With DFT-PBEsol, we obtain for VWMnGe (space group F-43m) (remark: not the ground state; doubtful) a volume of 13 Å³ per atom.
Calculations on ordered In₀.₇₅Ga₀.₂₅Se (space group R3m, No. 160) (+1% biaxial strain parallel to (0001)) with PET-MAD-S 1.6+D3(BJ) (machine-learned potential) yield a volume of 28 Å³ per atom.
With DFT-r2SCAN, we obtain for Zr2ScFe2Cu (space group I4mm) a volume of 16 Å³ per atom.
With DFT-PBEsol, we obtain for Mg2Hf2Zr (space group I4/mmm) a volume of 22 Å³ per atom.
Calculations on LuTi₂Ir₂ (space group I4/mmm, No. 139) with r2SCAN+rVV10 yield a volume of 19 Å³ per atom.
With DFT-r2SCAN, we obtain for Zr₂MnIn (space group P4/mmm, No. 123) a volume of 19 Å³ per atom.
Calculations on Gd₂NiAl₄Si₂ (space group I4/mmm, No. 139) with DFT-PBEsol yield a volume of 18 Å³ per atom.
Calculations on In₃Ga₄P₆As (space group R3m, No. 160) (+3% biaxial strain parallel to (0001)) with GFN1-xTB (tight binding) yield a volume of 25 Å³ per atom.